Simulation summary

When TiAl3(101) (I4/mmm)/Ge2As2Te5(0001) (P-3m1) is calculated with r2SCAN+rVV10 with HSE06 band edges (remark: this method failed a lab check: a barrier's change between two metals on one substrate), the n-type Schottky barrier height is 0.0294 eV and the p-type Schottky barrier height is 0.422 eV.

We ran r2SCAN+rVV10 with HSE06 band edges on Au(111) (Fm-3m)/BaPdS2(010) (Cmcm), coincidence cell 3 (remark: this method failed a lab check: a barrier's change between two metals on one substrate) and found that its n-type Schottky barrier height is 0.153 eV and its p-type Schottky barrier height is 1.05 eV.

In experiments on Mo on GaP, the Schottky barrier for electrons is 1.13 eV (300 K, n-type, chemically etched surface). When Im-3m Mo(110) on F-43m GaP(110) is calculated with r2SCAN+rVV10 with HSE06 band edges (remark: this method failed a lab check: a barrier's change between two metals on one substrate), the n-type Schottky barrier height is 0.957 eV and the p-type Schottky barrier height is 1.26 eV.

When Co(0001) (P63/mmc)/BaMg2As2(10-11) (P-3m1) is calculated with r2SCAN+rVV10 with HSE06 band edges (remark: this method failed a lab check: a barrier's change between two metals on one substrate), the n-type Schottky barrier height is 0.139 eV and the p-type Schottky barrier height is 1.43 eV.